Calculations on ScZr2C3 (I4/mmm) with GGA-PBE yield a density of states within about 0.2 eV of the Fermi energy of 0.321 states/eV per atom.

Calculations on CoNiCu2 (#25) ([001] axis strained uniaxially by +1.5%) with GGA-PBE yield a density of states within about 0.2 eV of the Fermi energy of 0.998 states/eV per atom, a ⟨vF⟩ of 2.591 10⁵ m/s, a spin polarization near EF of -61.29 %, a largest local spin magnetic moment μ_spin of 1.672 Bohr magnetons, a ΔE vs. the undeformed cell of 1.514 meV per atom and a uniaxial stress (tension positive) of 3.148 GPa.

With GGA-PBE, we obtain for a freestanding sheet of HfZrBi2Br2 (isotropic in-plane strain of +1.5%) a density of states within about 0.2 eV of the Fermi energy of 0.514 states/eV per atom, a ΔE vs. the undeformed cell of 3.091 meV per atom and a mean in-plane 2D stress (positive = tensile) of 0.906 N/m.

With r2SCAN meta-GGA, we obtain for hexagonal Pt2Si ([0001] axis strained uniaxially by +2.4%) a density of states within about 0.2 eV of the Fermi energy of 0.203 states/eV per atom, a ΔE vs. the undeformed cell of 3.279 meV per atom and a uniaxial stress (tension positive) of 2.903 GPa.

Calculations on CoPt2NiGe4 (#6) ([100] axis strained uniaxially by +1.6%) with LAK yield a density of states within about 0.2 eV of the Fermi energy of 0.325 states/eV per atom.

With r2SCAN meta-GGA, we obtain for TaW (#67) ((100)-plane biaxial strain: +1%) a density of states within about 0.2 eV of the Fermi energy of 0.714 states/eV per atom, a ⟨vF⟩ of 5.807 10⁵ m/s, a ΔE vs. the undeformed cell of 3.928 meV per atom and a mean biaxial stress (tension positive) of 3.505 GPa.

Calculations on Ta2VN3 (#189) with GGA-PBE yield a density of states within about 0.2 eV of the Fermi energy of 0.202 states/eV per atom.

With optB88-vdW, we obtain for NiCu2Zn (P4/mmm) a density of states within about 0.2 eV of the Fermi energy of 0.285 states/eV per atom and a ⟨vF⟩ of 6.282 10⁵ m/s.

Calculations on Ni2AlAs (#26) ((100)-plane biaxial strain: +2%) with r2SCAN+rVV10 yield a density of states within about 0.2 eV of the Fermi energy of 0.346 states/eV per atom.

Calculations on InGaNAs (#160) ([0001] axis strained uniaxially by -1%) with GGA-PBE yield a density of states within about 0.2 eV of the Fermi energy of 0.099 states/eV per atom, a ΔE vs. the undeformed cell of 0.855 meV per atom and a uniaxial stress (tension positive) of -1.450 GPa.

Calculations on KHg (P-1) (+3% biaxial strain in the (001) plane) with r2SCAN meta-GGA yield a density of states within about 0.2 eV of the Fermi energy of 0.470 states/eV per atom.

Calculations on PtNi3 (Pmmm) with GGA-PBE yield a density of states within about 0.2 eV of the Fermi energy of 1.533 states/eV per atom, a spin polarization near EF of -69.06 % and a largest local spin magnetic moment μ_spin of 0.677 Bohr magnetons.

Calculations on LiAl3 (P63/mmc) with r2SCAN meta-GGA (remark: doubtful) yield a density of states within about 0.2 eV of the Fermi energy of 0.334 states/eV per atom.

Calculations on Ca2CrReO6 (Fm-3m) with PBE+U (remark: doubtful) yield a density of states within about 0.2 eV of the Fermi energy of 0.242 states/eV per atom, a spin polarization near EF of -100 % and a largest local spin magnetic moment μ_spin of 2.670 Bohr magnetons.

With GGA-PBE, we obtain for CoNi3Al4 (#166) ((0001)-plane biaxial strain: -1.5%) a density of states within about 0.2 eV of the Fermi energy of 0.469 states/eV per atom, a ΔE vs. the undeformed cell of 6.312 meV per atom and a mean biaxial stress (tension positive) of -5.971 GPa.

With rSCAN, we obtain for WC-type CrC a density of states within about 0.2 eV of the Fermi energy of 0.300 states/eV per atom and a ⟨vF⟩ of 3.758 10⁵ m/s.